| Crystal | Theory | Remark | Result |
|---|---|---|---|
| tetragonal zinc silicon arsenide (100)/tetragonal InGaP2(001) [zincblende (100)] junction, lattice match 4 | r2SCAN+rVV10 with dielectric-dependent hybrid r2SCAN band edges | not checked against measurements | E_v(ZnSiAs2) - E_v(InGaP2) 0.27 eV; E_c(ZnSiAs2) - E_c(InGaP2) 0.14 eV |
| ScIr2 on SiGe(110) | r2SCAN with HSE06 band edges | this method failed its lab check | Schottky barrier Φ_n 0.72 eV; Schottky barrier Φ_p 0.32 eV |
| rhombohedral Bi4Se3(0001) on a rhombohedral calcium cyanamide (01-12) substrate | r2SCAN+rVV10 | this method failed a lab check: work of separation | work of interfacial separation 0.33 J/m^2 |
| SiGe channel with an a-Hf0.6Y0.4O1.54N0.17 dielectric | r2SCAN | a learned potential made the glass; this method failed its lab check | volumetric mass density of the gate dielectric 7.365 g cm⁻³; electronic dielectric constant of the gate insulator 4.156 |
| orthorhombic scandium monogermanide (010) on a rhombohedral barium titanate (11-20) substrate | r2SCAN+rVV10 | - | shortest nearest-neighbor distance across the interface 1.96 Å; interfacial dipole -0.72 eV |
| P41212 TeO2(110) on P-3m1 La2O3(0001) | r2SCAN+rVV10 | - | work of interfacial separation 0.70 J/m^2; shortest nearest-neighbor distance across the interface 2.03 Å; interfacial dipole 0.34 eV |
| Sb2Te2Se on ZrNBr | HSE06 with r2SCAN's spin-orbit shift | - | calculated bandgap of ZrNBr 2.579 eV; calculated bandgap of Sb2Te2Se 0.762 eV |
| tetragonal Ga2AsP(112) [zincblende (110)]/tetragonal zinc tin phosphide (110) junction, lattice match 3 | r2SCAN+rVV10 with HSE06 band edges | not checked against measurements | E_v(Ga2AsP) - E_v(ZnSnP2) 0.17 eV; E_c(Ga2AsP) - E_c(ZnSnP2) 0.22 eV |